Simulation summary

formula, case, method, remark, result
gaseous GaF3(py)⁺, "doublet, in loosely held pieces, cation of: trifluoro(pyridine)gallium", ωB97X-D3(BJ), -, zero-point energy 2.588 eV
elementary step CH3Cl* → CH3* + Cl* on the N-terminated (10-11) surface of ε-phase TaN, -, r2SCAN+rVV10//rev-vdW-DF2, the same calculation in rev-vdW-DF2 missed its lab check, activation energy from the adsorbed reactant 0.10 eV; ETS − E(gas-phase reactant) -1.17 eV